Calculated properties

Within transition-state theory on optB88-vdW//r2SCAN+rVV10, the reaction O-H* + HfCp2Me2 → O-Hf(C5H5)Me2* + CpH (HfCp2Me2 = bis(cyclopentadienyl)dimethylhafnium) at a full inhibitor layer of aniline (bound by aniline + OH* → C6H6N* + H2O; 4.2 per nm²) on amorphous HfO2 with 6.7 OH/nm² (cell footprint 1.19 nm², gas pressure set to 10 Pa) (remark: not checked against measurements; from a constrained structure, not a true saddle; one patch of a glass that a learned potential made; the final products' energy is unknown; with estimated vibrations) is found to have a log10 of the net rate per site in s⁻¹ at 150 °C, ignoring competing reactions of -63.7, a log10 of the net rate per site in s⁻¹ at 250 °C, ignoring competing reactions of -52.0 and a log10 of the net rate per site in s⁻¹ at 350 °C, ignoring competing reactions of -44.1.
The reaction O-H* + MoO2Cl2 → O-MoO2Cl* + HCl at a full inhibitor layer of CF3COOH (bound by CF3COOH + OH* → C2O2F3* + H2O; 3.4 per nm²) on amorphous SiO2 with 4.1 OH/nm² (cell footprint 1.45 nm², gas pressure set to 10 Pa) was studied in transition-state theory on HSE06-D3(BJ)//r2SCAN+rVV10 (remark: not checked against measurements; one patch of a glass that a learned potential made; the slab has a lower form; with estimated vibrations), where its log10 of the net rate per site in s⁻¹ at 250 °C, ignoring competing reactions equals -11.9, its log10 of the net rate per site in s⁻¹ at 400 °C, ignoring competing reactions equals -9.4 and its log10 of the net rate per site in s⁻¹ at 550 °C, ignoring competing reactions equals -7.9.
The reaction C2F3O2* + H2 → CF3COOH + H* at a full inhibitor layer of CF3COOH (bound by CF3COOH + OH* → C2O2F3* + H2O; 3.6 per nm²) on amorphous Al2O3 with 7.2 OH/nm² (cell footprint 1.11 nm², gas pressure set to 10 Pa) was studied in transition-state theory on optB88-vdW//r2SCAN+rVV10 (remark: r2SCAN+rVV10 missed its lab check on layers' densities and losses; one patch of a glass that a learned potential made; the loss may only thin the layer; the slab has a lower form), where its log10 of the net rate per site in s⁻¹ at 150 °C, ignoring competing reactions equals -20.1, its log10 of the net rate per site in s⁻¹ at 250 °C, ignoring competing reactions equals -15.7, its log10 of the net rate per site in s⁻¹ at 350 °C, ignoring competing reactions equals -12.7 and its log10 of the net rate per site in s⁻¹ at 450 °C, ignoring competing reactions equals -10.6.
The reaction O-H* + Ru(EtCp)(NC4H4) → O-Ru(EtCp)* + pyrrole (Ru(EtCp)(NC4H4) = (ethylcyclopentadienyl)(pyrrolyl)ruthenium) on beta-Si3N4 (0001) with 6.0 OH and 6.0 NH groups per nm² (cell footprint 1.50 nm², gas pressure set to 10 Pa) was studied in transition-state theory on ωB97M-V//r2SCAN+rVV10 (remark: r2SCAN+rVV10 missed its lab check on sticking probabilities; the slab has a lower form), where its log10 of the net rate per site in s⁻¹ at 150 °C, ignoring competing reactions equals -8.2, its log10 of the net rate per site in s⁻¹ at 250 °C, ignoring competing reactions equals -5.9, its log10 of the net rate per site in s⁻¹ at 350 °C, ignoring competing reactions equals -4.4 and its log10 of the net rate per site in s⁻¹ at 450 °C, ignoring competing reactions equals -3.6.
The reaction Hf(NMe2)4 → Hf(NMe2)3* + NMe2* (Hf(NMe2)4 = tetrakis(dimethylamido)hafnium) at a full inhibitor layer of butylamine (bound by BuNH2 → C4H10N* + ½ H2; 6.1 per nm²), less one molecule per cell, on clean (110) surface of tungsten (cell footprint 1.48 nm², gas pressure set to 10 Pa) was studied in transition-state theory on optB88-vdW//r2SCAN+rVV10 (remark: not checked against measurements; from a constrained structure, not a true saddle; the final products' energy is unknown; with estimated vibrations), where its log10 of the net rate per site in s⁻¹ at 150 °C, ignoring competing reactions equals -78.7, its log10 of the net rate per site in s⁻¹ at 250 °C, ignoring competing reactions equals -65.0 and its log10 of the net rate per site in s⁻¹ at 350 °C, ignoring competing reactions equals -55.7.
Within transition-state theory on optB88-vdW//r2SCAN+rVV10, the reaction Ru(tmm)(CO)3 → Ru(tmm)(CO)2* + CO* (Ru(tmm)(CO)3 = tricarbonyl(trimethylenemethane)ruthenium) at a full inhibitor layer of trichloro(propyl)silane (bound by Si(nPr)Cl3 → SiC3H7Cl* + 2 Cl*; 1.3 per nm²) on clean (0001) surface of ruthenium (cell footprint 1.57 nm², gas pressure set to 10 Pa) (remark: not checked against measurements; a higher saddle may lie on the way; the inhibitors move aside, over an unknown barrier; with estimated vibrations) is found to have a log10 of the net rate per site in s⁻¹ at 150 °C, ignoring competing reactions of 4.2, a log10 of the net rate per site in s⁻¹ at 250 °C, ignoring competing reactions of 4.2 and a log10 of the net rate per site in s⁻¹ at 350 °C, ignoring competing reactions of 4.1.
Within transition-state theory on optB88-vdW//r2SCAN+rVV10, the reaction [C6H6N]* + Ru(EtCp)2 → EtCp* + [C6H6N]Ru(EtCp)* (Ru(EtCp)2 = bis(ethylcyclopentadienyl)ruthenium) at a full inhibitor layer of aniline (bound by aniline → C6H6N* + ½ H2; 4.5 per nm²), less one molecule per cell, on clean TiN(100) surface (cell footprint 1.78 nm², gas pressure set to 10 Pa) (remark: not checked against measurements; a lower path may exist; from a constrained structure, not a true saddle; its electronic state is in doubt; the final products' energy is unknown; with estimated vibrations) is found to have a log10 of the net rate per site in s⁻¹ at 150 °C, ignoring competing reactions of -47.6, a log10 of the net rate per site in s⁻¹ at 250 °C, ignoring competing reactions of -38.7 and a log10 of the net rate per site in s⁻¹ at 350 °C, ignoring competing reactions of -32.6.
Within transition-state theory on rev-vdW-DF2//r2SCAN+rVV10, the reaction O-[C3H9Si]* + Hf(NMe2)4 → O-Hf(NMe2)3* + [C3H9Si]NMe2 (Hf(NMe2)4 = tetrakis(dimethylamido)hafnium) at a full inhibitor layer of (dimethylamino)trimethylsilane (bound by SiMe3(NMe2) + H* → SiC3H9* + C2H7N; 3.9 per nm²) on amorphous Ta2O5 with 4.7 OH per nm² (1.27 nm² cell, gas at 10 Pa) (remark: not checked against measurements; from a constrained structure, not a true saddle; one patch of a glass that a learned potential made; the final products' energy is unknown; the slab has a lower form; with estimated vibrations) is found to have a log10 of the net rate per site in s⁻¹ at 150 °C, ignoring competing reactions of -42.4, a log10 of the net rate per site in s⁻¹ at 250 °C, ignoring competing reactions of -35.6 and a log10 of the net rate per site in s⁻¹ at 350 °C, ignoring competing reactions of -31.0.